When Sb on Ga's site in zinc-blende GaSb (F-43m) (charge 0, atom: Ga with 4 Sb at 2.65 Å, 4.4 Å from the defect) is calculated with r²SCAN ΔSCF (remark: such values missed their lab check, which had only other elements; one k-point can split like atoms by about 0.3 eV), the ΔEB(Ga 2p) relative to the perfect crystal is 0.07 eV, the initial-state term of ΔEB(Ga 2p) (defective minus perfect crystal) is 0.09 eV and the final-state term of the Ga 2p CLS (referenced to the defect-free bulk) is -0.02 eV.
We ran r²SCAN+rVV10//rev-vdW-DF2 on CH3NCH2 adsorbed on Pt(111) (remark: the same calculation in rev-vdW-DF2 missed its lab check) and found that its surface binding energy of the adsorbate, Eb (negative if bound) is -1.99 eV and its formation energy relative to CH₄(g), NH₃(g) and H₂(g) is 1.50 eV.
We ran HSE06 hybrid DFT on Sc on Zr's site in HfZrO4 (P21) (an ordered alloy) (remark: not checked against measurements) and found that its highest stable defect charge state is 1 e and its lower end of the stable charge-state range is -1 e.
When an O atom (of a hydroxyl; neighbours Ga at 1.99 Å (which has 5 O), Ga at 1.99 Å (4 O), Ga at 2.03 Å (5 O); H at 0.998 Å; 1.0 Å from the defect) at an O vacancy with two H 4.2 and 7.2 Å away (charge +2; as one H on metal and a hydroxyl; the missing O was bonded to 3 Ga; the metals nearest to the vacant site are Ga at 1.9 Å, Ga at 2.2 Å, Ga at 2.3 Å, Ga at 3.0 Å and Ga at 3.0 Å) in non-crystalline In-Ga oxide of metal composition In:Ga = 1:5 is calculated with HSE06 on r²SCAN geometries (remark: such values missed their lab check; a learned potential made the glass), the ¹⁷O quadrupolar coupling constant C_Q is -4.04 MHz and the asymmetry parameter η of the electric field gradient tensor is 0.54.
We ran HSE06 hybrid DFT on the (Mn_Ga + In_Ga) complex in wurtzite GaN (P6₃mc) (charge +2, spin 1, about C1 symmetry, nucleus: N with 1 Mn at 1.82 Å and 3 Ga at 2.04 Å, 1.82 Å from the atom with the most spin, mean of 2 alike) and found that its isotropic part of the nitrogen-14 hyperfine tensor is -3.29 MHz, its nitrogen-14 anisotropic hyperfine parameter (A∥ − a)/2 is -2.50 MHz, its ¹⁴N nuclear quadrupole coupling constant is 1.33 MHz, its ηQ is 0.05, its local spin population from Voronoi analysis is -0.069 electrons and its s contribution to the site's PAW-sphere spin magnetisation is -0.004 electrons.
When Ta_4/RuAl(110) (clean surface) (lowest heaped or upright form) is calculated with DFT (PBEsol), the shortest intracluster Ta–Ta distance is 2.57 Å, the d_min to surface Ru is 2.48 Å, the total Bader charge of the cluster is 0.71 e, the net spin magnetisation of the cluster by Hirshfeld partitioning is 0.0 Bohr magnetons and the E_adh (vs. isolated cluster at its as-adsorbed geometry, positive if bound) is 12.42 eV.
When a C atom (in CH3AlClO3; bonded to 2 H, O and Al) of the adsorbed product of the step O-AlMeCl* + O3 → O-AlCl(CH2-OOOH)* (earlier: AlMe2Cl monomer binds at O-H and loses Me as CH4) on hydroxylated α-Al₂O₃(0001) slab carrying 15.3 bridging OH groups per square nanometer of surface (coverage 0.73 per nm²) is calculated with r²SCAN ΔSCF on r²SCAN+rVV10 geometries (remark: its lab check passed, but had no case like this; the product may have lower forms), the binding energy Eb of the carbon 1s level with respect to the vacuum level of the surface without adsorbates (calibrated to one measured line) is 288.89 eV.
When the point defect Arᵢ in ordered ZnSe₀.₂₅S₀.₇₅ (P4̄3m) (an ordered alloy) is calculated with G₀W₀@r²SCAN + r²SCAN relaxation energies (remark: the carriers may be the host's own; a lower state may be missing; the host's gap may be too narrow; not converged with the cell's size; not checked against measurements), the ε(2+/0) − Ev is 1.23 eV.
We ran r²SCAN+rVV10 on the reaction Si-O + HCl → Si-Cl + H-O of one molecule with one Si-O bond in ordinary-density a-SiO₂ constructed with a bond-switching algorithm (at one 1.62 Å bond picked for a low transition state, with the attacked Si bonded to 4 O, and the leaving O to 2 Si at an angle of 122° to the bond, in the product) (remark: the glass is a bond-switching model; the attacked bond doesn't fully break) and found that its separation between the Si under attack and the departing O is 1.82 Å, its interatomic distance from the attacked Si center to the Cl of the reacting molecule is 2.19 Å, its distance of the transferred hydrogen atom from the molecule's chlorine atom is 2.33 Å and its distance between the leaving O and the transferred H is 1.00 Å.
We ran RPBE on PBEsol geometries on substitutional Co (Ta site) at the mixed-character 1/2⟨111⟩ dislocation with 71° between line and Burgers vector in Ta (Im3̄m) (Burgers vector 1/2⟨111⟩, line along ⟨111⟩, glide plane (110), one defect per 8.5 Å of line) (remark: the same calculation in r2SCAN missed its lab check) and found that its binding energy to the dislocation (positive = attractive) is 0.95 eV.
We ran r²SCAN+rVV10 on one Zr atom on free-standing monolayer 1T-PtSe2 with one Pt vacancy (where it lands from above, in a periodic sheet of 47 atoms) and found that its top filled electronic level, measured from the vacuum level on the side where the atom sits is -5.75 eV and its lowest unoccupied level relative to vacuum on the atom side is -4.46 eV.
We ran r²SCAN on r²SCAN+rVV10 geometries on a Ga atom (in CH3Ga; bonded to C, and to 3 Pd of the surface) of reacted GaMe3 (split into CH3Ga (on Pd) and 2 × CH3 (on Pd)) on pristine Pd(111) (coverage 0.95 per nm²) (remark: other products may be lower) and found that its Ga Bader charge (ground state) is 0.91 e, its Ga Bader charge (core-hole state, incl. hole charge) is 0.90 e and its adsorbate's uptake of Bader electrons in response to core ionisation (overstates the charge transfer) is 0.99.